cubic lead magnesium tungstate, (110)-oriented surface, terminated by 2 O, with Pb₂MgWO₂ beneath; DFT (r2SCAN); surface energy 0.8 J/m2
WPuC₂ in Pnma, #62, (001)-oriented surface, C-terminated, with W beneath; DFT (r2SCAN); surface energy 2.0 J/m2
hexagonal sodium phosphide, (0001)-oriented surface, Na-terminated, with NaP beneath; DFT (r2SCAN); surface energy 0.4 J/m2
BeCd₂O₃ in Cmc2₁, #36, (110)-oriented surface, O-terminated, with CdBeO beneath; DFT (r2SCAN); surface energy 1.1 J/m2
L12 Pd₃La, (110)-oriented surface, terminated by a half-occupied layer of Pd, with LaPd beneath; DFT (r2SCAN); surface energy 1.4 J/m2
Au₃Pd₄Mg in I4/mmm, #139, (101)-oriented surface, terminated by a half-occupied layer of Au, with Pd, Au, Pd and Mg beneath; DFT (r2SCAN); surface energy 1.6 J/m2
C₁₂H₁₆AgClN₄O₆ in P4̄2₁c, #114, (001)-oriented surface, terminated by 2 H, with 2 H (out of H₂O₂), 2 C (out of C₂N₂), 2 H, C₂O (out of C₄O), a half-occupied layer of H, 2 C (out of C₄O), 2 N (out of C₂N₂), 2 O (out of H₂O₂) and AgCl beneath; r2SCAN+rVV10; surface energy 0.3 J/m2
Sr₄As₂O in I4/mmm, #139, (101)-oriented surface, terminated by a half-occupied layer of SrO, with Sr beneath; r2SCAN+rVV10; surface energy 0.8 J/m2
beta-calcium nitride, (0001)-oriented surface, N-terminated, with 3 Ca beneath; DFT (r2SCAN); surface energy 0.9 J/m2
Th2Ag in I4/mcm, (110) surface, ending in half a plane of Ag over Th; DFT (r2SCAN); surface energy 1.2 J/m2
SrCu4SbP2 in P4/mmm, (001) surface, ending in half a plane of Sr over P; DFT (r2SCAN); surface energy 0.8 J/m2
Mg₉LaSr₂ in R3̄m, #166, (101̄1)-oriented surface, terminated by a half-occupied layer of La, with Mg beneath; DFT (r2SCAN); surface energy 0.7 J/m2
FeSnF4 in P-1, (100) surface, ending in half a plane of Fe over F; r2SCAN+U; surface energy 0.4 J/m2
Ca3AsBr3 in Pm-3m, (110) surface, ending in half a plane of Ca2Br2 over CaAsBr; r2SCAN+rVV10; surface energy 0.6 J/m2
Ca₃AsN in Pnma, #62, (001)-oriented surface, terminated by 2 Ca, with Ca beneath; DFT (r2SCAN); surface energy 0.9 J/m2
aluminum phosphite (Al₂(HPO₃)₃) in P6₃/m, #176, (101̄0)-oriented surface, H-terminated, with P beneath; DFT (r2SCAN); surface energy 0.6 J/m2
ordered Ba₀.₅Sr₀.₅TiO₃ in I4mm, #107, (100)-oriented surface, terminated by a half-occupied layer of O, with BaSrTi₂O₂ beneath; DFT (r2SCAN); surface energy 1.2 J/m2
Ga₂BaSb₂ in Pnma, #62, (011)-oriented surface, Sb-terminated, with Ga beneath; r2SCAN+rVV10; surface energy 0.6 J/m2
high-temperature monoclinic bismuth(III) phosphate, (101)-oriented surface, O-terminated, with O and BiP beneath; DFT (r2SCAN); surface energy 0.5 J/m2
PdMnTeO₆ in P3̄1c, #163, (101̄2)-oriented surface, terminated by 2 O, with 2 O and PdTe beneath; r2SCAN+U; surface energy 1.1 J/m2
rock-salt scandium arsenide in Fm3̄m, #225, (110)-oriented surface, ScAs-terminated, with ScAs beneath; DFT (r2SCAN); surface energy 1.5 J/m2
DyNi2P2 in I4/mmm, (101) surface, ending in P over Ni; DFT (r2SCAN); surface energy 1.5 J/m2
SnRhTm in P6̄2m, #189, (101̄0)-oriented surface, Tm-terminated, with Rh beneath; DFT (r2SCAN); surface energy 1.5 J/m2
Sn₃In₂S₇ in P2₁/m, #11, (102)-oriented surface, S-terminated, with S and InSnS₂ beneath; DFT (r2SCAN); surface energy 0.2 J/m2
Bi₂Pd₂Sr in P4/nmm, #129, (101)-oriented surface, PdBi-terminated, with PdBi and Sr beneath; r2SCAN+rVV10; surface energy 0.9 J/m2
diantimony trioxide (Sb₂O₃) in Pccn, #56, (010)-oriented surface, O-terminated, with Sb beneath; DFT (r2SCAN); surface energy 0.3 J/m2
Ba2In5P5 in Pnma, (100) surface, ending in Ba over Ba and P; r2SCAN+rVV10; surface energy 0.8 J/m2
Sr₂BN₂Cl in Pnma, #62, (101)-oriented surface, Sr-terminated, with N, Cl and B beneath; DFT (r2SCAN); surface energy 0.7 J/m2
lanarkite-type dilead molybdate, (100)-oriented surface, O-terminated, with Mo beneath; DFT (r2SCAN); surface energy 0.4 J/m2
bismuth triselenide (Bi₂Se₃) in C2/m, #12, (100)-oriented surface, Se-terminated, with Bi and Se beneath; r2SCAN+rVV10; surface energy 0.3 J/m2
Ruddlesden–Popper Zr₂Ba₃O₇, (100)-oriented surface, Zr2Ba3O7-terminated, with Zr2Ba3O7 beneath; DFT (r2SCAN); surface energy 1.1 J/m2
Ge₅AsTe₄ in I4/mmm, #139, (103)-oriented surface, terminated by a half-occupied layer of Ge, with Te and Ge beneath; r2SCAN+rVV10; surface energy 0.4 J/m2